DFT results

## clean TiN(100), reaction [C5H4N]* + Ru(dmbd)(CO)3 → [C5H4N]Ru(dmbd)(CO)2* + CO (Ru(dmbd)(CO)3 = tricarbonyl(2,3-dimethylbutadiene)ruthenium) at a full inhibitor layer of pyridine (bound by pyridine → C5H4N* + ½ H2; 4.5 per nm²), less one molecule per cell,, 1.78 nm² supercell, gas pressure 10 Pa
transition-state theory on optB88-vdW//r2SCAN+rVV10 results
remark: not checked against measurements; from a constrained structure, not a true saddle; its electronic state is in doubt; with estimated vibrations
log10 of the surface reaction rate constant relative to the adsorbed state, k in s⁻¹, T = 250 °C: -27.2